Calculated properties

CCHCH(O)CHCCC adsorbed on Ru(10-11) by RPBE//rev-vdW-DF2 (remark: the same calculation in rev-vdW-DF2 missed its lab check) => formation energy relative to CH4(g), H2O(g) and H2(g) 9.84 eV
alpha-quartz silicon dioxide, fluorine–germanium defect pair (F(i)–Ge(Si)), net charge -1 e by r²SCAN (remark: such values missed their lab check) => initial-state O 1s core-level binding-energy shift relative to the perfect crystal (single atom 3.1 Å from the defect center, lower value of the 2 inequivalent sites at that distance) -1.08 eV, O 1s BE(defective) − BE(pristine), initial state only, 2-atom mean for the higher-valued of 2 kinds of site at 3.1 Å from the defect centre -0.92 eV, initial-state ΔBE(O 1s) vs. defect-free crystal (single atom at r = 3.2 Å from defect center) -0.77 eV, initial-state ΔBE(Si 2p) vs. defect-free crystal (single atom at r = 3.4 Å from defect center) -0.80 eV, initial-state ΔBE(O 1s) vs. defect-free crystal (single atom at r = 3.6 Å from defect center) -0.74 eV, initial-state ΔBE(O 1s) vs. defect-free crystal (single atom at r = 3.8 Å from defect center) -0.79 eV
model 3 of SiO2 on polar 4H-SiC surfaces, O atom (bonded to 2 Si at 1.61 to 1.66 Å with an angle of 145°; 3.6 Å from the defect's centre; 1.6 Å into the amorphous SiO2 from the interface at the C face (000-1) of 4H-SiC) at interstitial C (charge 0; 0.4 Å into the amorphous SiO2 from the interface at the C face (000-1) of 4H-SiC) in a stack by PBEsol ΔSCF on HSE06 geometries (remark: atoms' shifts narrowly missed their lab check; one small model of the interface; a lower structure may be missing) => O 1s chemical shift relative to the same atom in the absence of the defect -0.67 eV, O 1s core-level shift in the initial-state approximation, with respect to the same atom in the absence of the defect -0.51 eV, core-hole screening contribution to the O 1s shift with respect to the same atom in the absence of the defect -0.16 eV
monoclinic HfO2 in P21/c, Sn on Hf's site, charge -2, no free-carrier scattering, averaged over directions by r2SCAN + T-matrix and Boltzmann transport (remark: this method missed its lab check on dopants that give free carriers; the defect's scattering is probably a little low; the host's anharmonic force constants fit less well than usual) => lattice heat conductivity for 1 × 10¹⁷ defects per cubic centimetre at 300 K 13.0 W m-1 K-1, κL at 300 K with 1 × 10¹⁸ defects/cm³ 13.0 W m-1 K-1, phonon thermal conductivity at 300 K and a defect density of 1 × 10¹⁹ cm⁻³ 12.7 W m-1 K-1, lattice thermal conductivity at 300 K for a defect concentration of 1 × 10²⁰ cm⁻³ 10.8 W m-1 K-1, phononic thermal conductivity at 300 K with 1 × 10²¹ defects per cubic centimetre 5.77 W m-1 K-1
bixbyite In2O3 in Ia-3, vacancy of O next to interstitial H, net spin 1 μB at charge +2 and 0 μB at charge +1, in a metastable form at charge +2 by HISS (remark: one charge is never the lowest (negative U); the pair isn't bound at some charges) => mass-weighted lattice relaxation ΔQ between the +2 and +1 charge states 4.56 amu^½ Å, largest atom displacement on changing charge state, +2/+1 1.71 Å
gas-phase reaction Mo(cyclo[CH2CHCHCHCHCHCH])(CO)2 + C6H5OH → MoH(cyclo[CH2CHCHCHCHCHCH])(OC6H5)(CO)2, second reactant: a molecular model of a phenolic hydroxyl; surface modeled: an oxidised carbon mask, or a resist by r2SCAN-D4//ωB97X-D3(BJ) (remark: not checked against measurements; a species has a lower, rearranged form) => reaction enthalpy ΔHr (298 K) -63.0 kJ mol⁻¹
perovskite-phase SrTiO3 with Zr occupying 1 of the Ti sites in 4 formula units, (110) film coherently strained to SrRuO3, space group P1, pseudocubic axes a ≤ b, single domain, 0 K, constant strain by r2SCAN+rVV10 with PBEsol's Born charges and ε∞ (remark: this method missed its lab check; for one orientation of the dopants; seems to include a switch that may be irreversible; the cell is polar, so this may be a frozen ferroelectric's response; r2SCAN+rVV10 missed a lab check of how strain shifts anatase's soft mode; omits the quantum motion that keeps real SrTiO3 non-polar) => field-induced polarization perpendicular to the film at 1 MV/cm, for the softer field polarity 20.81 μC/cm2, electrostatic energy density stored at 1 MV/cm in the dielectrically softer direction along the film normal 3.23 J/cm³
an adlayer of atomic Cl on Co/Si-terminated CoSi2(110), 1.21 nm² cell by harmonic free energies on RPBE//rev-vdW-DF2 (remark: not checked against measurements; rough, and ignores reactions) => equilibrium surface density of the adlayer, 200 °C, 10 Pa Cl2 9.9 per nm², equilibrium surface density of the adlayer, 300 °C, 10 Pa Cl2 9.9 per nm², equilibrium surface density of the adlayer, 400 °C, 10 Pa Cl2 9.9 per nm²
reaction cyclo[CH2CH2CH2CHCHCH]* → chd* + H* on Si-terminated C49-TiSi2(021) (axes a < c < b), chd: 1,3-cyclohexadiene by harmonic transition-state theory on optB88-vdW//rev-vdW-DF2 (remark: the same calculation in rev-vdW-DF2 missed its lab check on barriers; the surface itself rearranges) => base-10 logarithm of the forward reaction rate constant in s⁻¹ at 200 °C 3.5, base-10 logarithm of the forward reaction rate constant in s⁻¹ at 300 °C 5.4, base-10 logarithm of the forward reaction rate constant in s⁻¹ at 400 °C 6.7
aqueous equilibrium [Cu(C6H5O7)(H2O)3]⁻ ⇌ [Cu(C6H5O7)(OH)(H2O)]²⁻ + H2O + H⁺, ligand, in any protonation state: citrate by ωB97M-V/SMD//B3LYP-D4 with 12 explicit outer waters (remark: this method missed its lab check; the method's mean absolute error on like measurements is 1.6 log units) => −log₁₀ Ka (T = 25 °C) 11.0, ΔG°_rxn(25 °C) 62.6 kJ mol⁻¹
SiH(GeH3)F-H + HF2⁻ (aqueous Si-H cleavage, SiGe cluster model), microsolvated by 3 extra waters, 1 mol/L etchant, associative route by LC-ωPBE-D3(BJ)/SMD//B3LYP-D4 (remark: this method missed its lab check) => Gibbs free energy of the reactant complex relative to the separated reactants at 25 °C 30.0 kJ mol⁻¹, ΔGIM relative to the sum of the isolated reactants (adduct intermediate, T = 25 °C) 11.7 kJ mol⁻¹, ΔG‡ of TS2 (Si–H scission with H transfer, 25 °C) measured from the separated reactants 64.3 kJ mol⁻¹, G(product complex) − G(separated reactants) at 25 °C -86.1 kJ mol⁻¹
aqueous-phase germanium–oxygen bond cleavage by H3PO4 in germanium modeled as the GeH2(GeH3)–OH cluster, microsolvated by 3 extra waters, 1 mol/L etchant, associative route by ωB97M-V/SMD//B3LYP-D4 (remark: this method missed its lab check) => electronic energy change on forming the reactant complex from the isolated reactants -44.0 kJ mol⁻¹, electronic energy of the first transition structure (Ge–O formation accompanied by H transfer) measured from the reactants at infinite separation -8.2 kJ mol⁻¹, Eel(adduct intermediate) − Eel(separated reactants) -54.8 kJ mol⁻¹, Eel(product complex) − Eel(separated reactants) -65.2 kJ mol⁻¹